DFT results

Task: estimate the harmonic transition-state theory on RPBE//rev-vdW-DF2 result for the elementary step Ru(cyclo[CCHCHCHCH])(C2H5)(CO)2(ads) → Ru(C2H5)(CO)2(ads) + cyclo[CCHCHCHCH](ads) on the Ru(10-11) surface.
Answer: lg(k_rev/s⁻¹) at 300 °C, site-normalised, unit coverages 8.2

Q: What does harmonic transition-state theory on optB88-vdW//rev-vdW-DF2 give for CHC* → CH* + C* on the Si/Ti-terminated C54-TiSi2(131) surface (a < b < c) (remark: the same calculation in rev-vdW-DF2 missed its lab check on barriers; the surface itself rearranges)?
A: The lg(k_rev/s⁻¹) at 300 °C, site-normalised, unit coverages is 0.7.

Q: What does harmonic transition-state theory on r²SCAN+rVV10//rev-vdW-DF2 give for the reaction SiH3Cl* → SiH3* + Cl* on Ni/Si-terminated NiSi(111) precovered with 1.9 (EtCp) per nm² (1.54 nm² cell) (remark: the same calculation in rev-vdW-DF2 missed its lab check on clean surfaces' barriers)?
A: The lg(k_rev/s⁻¹) at 300 °C, site-normalised, unit coverages is -1.2 and the log10 of the reactive sticking coefficient at 300 °C, neglecting site blocking by the layer is -0.3.

Q: What does harmonic transition-state theory on rev-vdW-DF2 give for H loss from SiH3Cl* to give SiH2Cl* and H* on the Si-terminated (112) facet of tetragonal-phase MoSi2 already carrying 6.5 Br adatoms per nm² (1.24 nm² cell) (remark: this method missed its lab check on clean surfaces' barriers; the surface itself rearranges; the layer rearranges into a higher form than its reference, and a lower one may exist; the layer has a lower arrangement that the search missed; the barrier may be too high, as the path starts above the reactants' lowest state)?
A: The lg(k_rev/s⁻¹) at 300 °C, site-normalised, unit coverages is 4.5.

Q: What does harmonic transition-state theory on optB88-vdW//rev-vdW-DF2 give for SiH4(a) → SiH3(a) + H(a) on the Rh(111) surface with a preadsorbed fluorine density of 11.9 atoms/nm² (1.01 nm² cell) (remark: the same calculation in rev-vdW-DF2 missed its lab check on clean surfaces' barriers; an adsorbed state may be short-lived)?
A: The lg(k_rev/s⁻¹) at 300 °C, site-normalised, unit coverages is 11.8.

Q: What does harmonic transition-state theory on RPBE//rev-vdW-DF2 give for the elementary step AlHCl2* + * → AlHCl* + Cl* on Co(0001) (remark: the saddle has no imaginary mode on a rigid slab)?
A: The lg(k_rev/s⁻¹) at 300 °C, site-normalised, unit coverages is 10.9 and the log10 of the probability of reaction per surface impingement from the gas at 300 °C is -0.2.

Task: estimate the harmonic transition-state theory on RPBE//rev-vdW-DF2 result for the reaction Si3H8* → SiH3SiH2* + SiH3* on Si-terminated IrSi(011) (axes b < a < c) precovered with 2.5 CH2CHCH2 per nm² (1.57 nm² cell) (remark: the layer rearranges into a higher form than its reference, and a lower one may exist; the path may rise further; only an estimate, as no saddle converged; further bonds break past the saddle).
Answer: lg(k_rev/s⁻¹) at 300 °C, site-normalised, unit coverages -16.7 and log10 of the reactive sticking coefficient at 300 °C, neglecting site blocking by the layer -24.2

Task: estimate the harmonic transition-state theory on r²SCAN+rVV10//rev-vdW-DF2 result for cleavage of SiH3CH3* into SiH2CH3* + H* on a CoSi2(111) slab terminated by Si and pre-covered by 6.3 CH2CHCH2 per nm² (1.12 nm² cell) (remark: the same calculation in rev-vdW-DF2 missed its lab check on clean surfaces' barriers; the surface itself rearranges; the layer rearranges into a higher form than its reference, and a lower one may exist; the search may have missed a lower arrangement of the layer; no saddle was found on the path).
Answer: lg(k_rev/s⁻¹) at 300 °C, site-normalised, unit coverages -1.5

Q: What does harmonic transition-state theory on r²SCAN+rVV10//rev-vdW-DF2 give for dissociation of adsorbed Si2H6 into 2 adsorbed SiH3 on Mo(110) at a F precoverage of 7.1 nm⁻² (1.12 nm² cell) (remark: the same calculation in rev-vdW-DF2 missed its lab check on clean surfaces' barriers; the layer rearranges into a higher form than its reference, and a lower one may exist; an adsorbed state may be short-lived; no saddle, and the path may rise further)?
A: The lg(k_rev/s⁻¹) at 300 °C, site-normalised, unit coverages is 9.0.

Q: What does harmonic transition-state theory on RPBE//rev-vdW-DF2 give for the reaction Ir(cyclo[CCHCHCHCH])(CH2CHCHCH2)* → Ir(CH2CHCHCH2)* + cyclo[CCHCHCHCH]* on Ir(100)?
A: The lg(k_rev/s⁻¹) at 300 °C, site-normalised, unit coverages is 8.3.